Simulation summary

Formula; Space group; System; Theory; Remark; Result; measured
K2NiF4-type Ba2ZrO4; -; -; derived from G0W0@HSE06; -; G0W0 correction to the HSE06 band gap 0.99 eV; -
Li2HgO2; R-3m; (11-20) surface; r2SCAN meta-GGA; -; specific surface energy 0.45 J/m^2; -
InBS3; P6_1; -; r2SCAN+rVV10; -; computed Eg (direct) 2.36 eV; -
HfZrSnO6; P2_1/c; -; r2SCAN+rVV10; -; "ρ 7.60 g/cc; energy above the lowest-energy combination of other phases 21 meV/atom; cohesive energy 6.88 eV per atom"; -
CrB; Pnma; -; r2SCAN meta-GGA; -; "maximum local magnetic moment 1.07 μ_B; μ_0M_s 0.00 T; absolute spin polarisation at the Fermi level 0.00 %; E(lowest non-FM order) − E(FM) -20 meV per magnetic atom"; -
Pt2Se; P21/m; -; r2SCAN+rVV10; -; formation energy -0.19 eV per atom; -
ordered CsSn0.5Ge0.5Cl3(311); Fm-3m; -; r2SCAN meta-GGA; -; specific surface energy 0.11 J/m^2; -
CuTiTeO5; P21/c; -; r2SCAN+rVV10; -; net spin moment 0.00 μB/atom; -
AuSnO(BO3); Cmcm; -; r2SCAN+rVV10; -; "ρ 6.87 g/cc; energy above the lowest-energy combination of other phases 279 meV/atom; cohesive energy 5.07 eV per atom; DOS at EF 0.03 per eV per atom"; -
SrCr3Si; P2_1/m; -; r2SCAN meta-GGA; -; "ρ 4.57 g/cc; energy above the lowest-energy combination of other phases 110 meV/atom; cohesive energy 3.49 eV per atom; DOS at EF 0.22 per eV per atom"; -
NiPd2Zn; I4/mmm; -; r2SCAN meta-GGA; -; "shear modulus of elasticity 54 GPa; Young's modulus of elasticity 146 GPa"; -
Ta5PtC4; P6_3/mmc; -; DFT (PBEsol); -; formation energy -0.66 eV per atom; -
Th5AuSiAs3(010); Imm2; -; r2SCAN+rVV10; -; specific surface energy 1.11 J/m^2; -
Ta2CN; I41/amd; -; r2SCAN meta-GGA; -; "ρ 14.76 g/cc; energy above the lowest-energy combination of other phases 160 meV/atom; cohesive energy 7.94 eV per atom; DOS at EF 0.40 per eV per atom"; -
CaFe2S4; P-3m1; -; r2SCAN+rVV10; -; "ρ 3.04 g/cc; cohesive energy 4.42 eV per atom"; -
SrVO3; R-3m; -; r2SCAN meta-GGA; -; "ρ 5.30 g/cc; energy above the lowest-energy combination of other phases 32 meV/atom; cohesive energy 6.00 eV per atom; DOS at EF 0.25 per eV per atom"; -
BePdF6; P2_1/c; -; HSE06 hybrid DFT; -; computed VBM–CBM gap 3.59 eV; -
BaCu2O3; Fddd; -; r2SCAN+U; -; formation energy -1.51 eV per atom; -
CuO; P4_2/m; -; HSE06 hybrid DFT; -; computed VBM–CBM gap 2.65 eV; -
CsAgI2; C2/c; -; r2SCAN meta-GGA; -; formation energy -1.06 eV per atom; -
HfMoRu; P2_1/m; -; r2SCAN meta-GGA; -; formation energy -0.53 eV per atom; -
ScRhIr5SnB; Imm2; -; r2SCAN meta-GGA; -; V/N 14.4 A^3/atom; -
MnWO4(SeO3); R-3m; -; r2SCAN+U+rVV10; -; computed VBM–CBM gap 1.48 eV; -
Sr4HfV3O12; Im-3m; -; r2SCAN meta-GGA; -; net spin moment 0.15 μB/atom; -
Ta3Mo3C; P2_1/m; -; r2SCAN meta-GGA; -; formation energy -0.30 eV per atom; -
CrB2; P6_3/mmc; -; r2SCAN meta-GGA; -; "ρ 5.07 g/cc; energy above the lowest-energy combination of other phases 173 meV/atom; cohesive energy 5.47 eV per atom; DOS at EF 0.16 per eV per atom"; CrB2 (P6/mmm): density = 5.22 g/cm³ (pycnometry)
BiAsS3; P2_12_12_1; -; r2SCAN+rVV10; -; net spin moment 0.00 μB/atom; -
Fe3Ag; Pm-3m; -; PBEsol+DMFT at 600 K with a fixed double counting; -; "magnetic-ion contribution to the states at the poorer edge of the DMFT gap (0 if there is no gap or a wide band sets it) 0.00 %; mean long-time local moment on iron in dynamical mean-field theory 2.30 μ_B"; -
Mn5Pd4Ga3; P4/mmm; -; r2SCAN meta-GGA; -; incompressibility 122 GPa; -
TiV5Ga2; P-4m2; double counting: fixed, bands: pbesol, kelvin: 600; PBEsol+DMFT at 600 K with a fixed double counting, paramagnetic; -; "DMFT bandgap Eg in the PM phase 0.0 eV; m*/m_DFT from DMFT 1.50; Sommerfeld coefficient γ per formula unit from DMFT 58.6 mJ/(mol K²); largest long-time local moment (z component, paramagnetic DMFT) 0.62 μ_B; largest instantaneous local magnetic moment along one axis from DMFT 2.00 μ_B"; -
La2NbAg; P4/nmm; -; r2SCAN meta-GGA; -; V/N 28.7 A^3/atom; -
Ni9Ge; P4/mmm; -; r2SCAN meta-GGA; the magnetic order is undecided; "maximum local magnetic moment 0.86 μ_B; μ_0M_s 0.55 T; absolute spin polarisation at the Fermi level 63 %; E(lowest non-FM order) − E(FM) 1 meV per magnetic atom"; -